Crystal; System; Theory; Result
second intermediate in the aqueous cleavage of the Ga-O bond of Ga(OH)2(H2O)-OSi(OH)3 (a cluster model of a silicate of Ga) by HF; "3 further explicit waters, etchant at 1 mol/L, a path on which the metal first binds the new group; at this point: with the bond whole and a new group other than water on the metal"; B3LYP-D4/C-PCM; "Ga–O distance to the leaving group 2.064 Å; length of the new Ga-F bond 1.825 Å; angle of the new bond relative to the bond to the leaving group 90 degrees"
saddle point for acidic hydrolysis of the Ga-O bond in GaCl₂(H₂O)-OGa(OH)₂(H₂O), a cluster model of Ga₂O₃, by H₃O⁺ in water; "3 further explicit waters, etchant at 1 mol/L, hydrolysis; at this point: Ga-O breaks"; B3LYP-D4/C-PCM; "Ga–O distance to the leaving group 3.074 Å; absolute value of the imaginary frequency 38 cm⁻¹"